{"compound": "TiCu2", "space_group": "P6/mmm, #191", "method": "HSE06", "electronic DOS in a window of about ±0.4 eV centered on the Fermi energy [states/eV per atom]": 0.581}
{"compound": "D03 Fe3Ga", "space_group": "Fm-3m", "system": "at 6 GPa", "method": "HISS", "remark": "doubtful: the result may have an error that comes from the set-up or the analysis", "wavenumber of the lowest-lying optical phonon at the Brillouin zone centre (negative if imaginary) [cm⁻¹]": -314.3}
{"compound": "B4P3N", "space_group": "Imm2, #44", "system": "(010)-plane biaxial strain: +1%", "method": "GFN1-xTB (tight binding)", "calculated bandgap [eV]": 0.72}
{"compound": "ZnPd2In", "space_group": "P4/mmm, #123", "method": "PBEsol", "vt (polycrystal) [km s⁻¹]": 2.010, "θD^el [K]": 270.8}